| compound | space group | theory | Fermi-level limit for hole doping measured upward from the one-shot GW valence band top [eV] | n-type pinning energy below the G0W0 conduction band minimum [eV] |
|---|---|---|---|---|
| GeSi₂O₆ | #136 | r2SCAN+rVV10 for the defects, against the other code's G0W0 band edges | 0.89 | 1.67 |
| ordered BaHf₀.₅Ti₀.₅O₃ | #225 | r2SCAN for the defects, against the other code's G0W0 band edges | 0.96 | -0.30 |